cyclopentadienyl adsorbates on molybdenum (321) (in-plane cell area 1.67 nm²) was studied in RPBE//rev-vdW-DF2 (remark: not checked against measurements), where its average formation energy per adsorbate with respect to CH4 and H2 gases, 0.6 adsorbates/nm² equals 4.65 eV, its average formation energy per adsorbate with respect to CH4 and H2 gases, 1.2 adsorbates/nm² equals 4.93 eV, its average formation energy per adsorbate with respect to CH4 and H2 gases, 1.8 adsorbates/nm² equals 5.04 eV, its average formation energy per adsorbate with respect to CH4 and H2 gases, 2.4 adsorbates/nm² equals 5.09 eV, its average formation energy per adsorbate with respect to CH4 and H2 gases, 3.0 adsorbates/nm² equals 5.34 eV and its average formation energy per adsorbate with respect to CH4 and H2 gases, 3.6 adsorbates/nm² equals 5.84 eV.